Calculations on PtTa4 in R-3m with DFT-r2SCAN yield a mean atomic volume of 17 Å³ per atom.
Calculations on Na2CdZn3AlGaO8 in P1 with MACE-MPA-0 (machine-learned potential) yield a GH of 35.76 GPa, an E_VRH of 95.68 GPa, a Voigt-Reuss-Hill Poisson ratio ν_VRH of 0.338, a polycrystalline longitudinal sound velocity of 5.673 km/s, a polycrystalline shear wave velocity of 2.807 km/s and an elastic Debye temperature θD of 396.5 K.
With HISS, we obtain for CuIrZr4 in Cmmm a computed bandgap energy of 0.0 eV.
With PET-MAD-S 1.6 (machine-learned potential), we obtain for NbS4Y in P2/c a mean atomic volume of 22 Å³ per atom.
With DFT-r2SCAN, we obtain for Se2TeZn3 in Imm2 (+1.5% biaxial strain in the (001) plane) a lattice constant a of 4.181 Å, a b lattice parameter of 12.53 Å, a unit-cell edge length c of 5.700 Å, a ρ of 5.357 g cm⁻³, a mean NN distance of 2.492 Å and a shortest Zn–neighbor distance in the first coordination shell of 2.464 Å.
Calculations on NaCl-type OSr (-1.2% biaxial strain in the (110) plane) with rigid-ion Morse (force field) yield an elastic strain energy of 2.190 meV/atom and an avg. in-plane stress (+ = tension) of -1.746 GPa.
With mBEEF, we obtain for Hf2SnS6 in C2/m (remark: doubtful: it includes the strain energy of another functional's geometry) a formation enthalpy of -1.2 eV atom⁻¹.
Calculations on Ir2MgMo in P4/mmm with DFT-HSE06 yield a density of states N(E) averaged over approximately EF ± 0.2 eV of 0.384 states/eV per atom and a Fermi velocity averaged over the Fermi surface of 8.513 10⁵ m/s.